Te_Si in silicon (charge +1, spin 1/2, about Td symmetry, nucleus: Si with 4 Si at 2.36 Å, 4.26 Å from the atom with the most spin, mean of 12 alike) was studied in HSE06 hybrid DFT (remark: probably depends on the cell's size; sensitive to the k-mesh; rough, as it's sensitive to the k-mesh; the isotropic part lacks core polarization), where its principal ²⁹Si hyperfine value (smallest in size) equals -5.24 MHz, its principal ²⁹Si hyperfine value (middle in size) equals -5.38 MHz and its principal ²⁹Si hyperfine value (largest in size) equals -5.52 MHz.

Within HSE06 hybrid DFT, interstitial C in 4H-SiC [P63mc] (4H polytype, charge 0, spin 1, about Cs symmetry, nucleus: Si with 4 C at 1.78 to 1.88 Å, 2.56 Å from the atom with the most spin) (remark: the isotropic part lacks core polarization) is found to have a principal ²⁹Si hyperfine value (smallest in size) of -41.2 MHz, a principal ²⁹Si hyperfine value (middle in size) of -44.0 MHz and a principal ²⁹Si hyperfine value (largest in size) of -53.0 MHz.

V_N in β-silicon nitride [P6_3/m] (charge -2, spin 1/2, on the N site with 3 Si at a mean 1.74 Å, about Cs symmetry, nucleus: Si with 4 N at 1.70 to 1.75 Å, 3.23 Å from the atom with the most spin) was studied in HSE06 hybrid DFT (remark: the isotropic part lacks core polarization), where its principal ²⁹Si hyperfine value (smallest in size) equals -66.0 MHz, its principal ²⁹Si hyperfine value (middle in size) equals -66.0 MHz and its principal ²⁹Si hyperfine value (largest in size) equals -75.2 MHz.